Formula, Case, Theory, Remark, Nuclear quadrupole coupling constant CQ of ⁷³Ge [MHz], Asymmetry parameter of the electric-field-gradient (EFG) tensor, ∫(ρ↑ − ρ↓) dV over the atom's Voronoi cell [electrons], s-projected spin magnetization within the atom's PAW sphere [electrons], Local p-channel spin population (PAW-sphere projection) [electrons], d-projected spin magnetization within the atom's PAW sphere [electrons]
α-quartz germanium dioxide, "substitutional N on the O site adjacent to substitutional N on the O site (NO–NO), charge -1, spin 1/2, about C1 symmetry, nucleus: Ge with 3 O at 1.74 to 1.76 Å and 1 N at 1.81 Å, 1.81 Å from the atom with the most spin", HSE06, this charge is never the stable one, 25.2, 0.82, 0.001, -0.007, -0.009, 0.009